Computed values

According to DFT (PBEsol), Hf5TiC2N4 (C2/m) (+1.5% biaxial strain in the (001) plane, other dimensions held) has a density of states within about 0.4 eV of the Fermi energy of 0.286 states/eV per atom, an elastic strain energy of 10.55 meV atom⁻¹ and an avg. in-plane stress (+ = tension) of 9.705 GPa.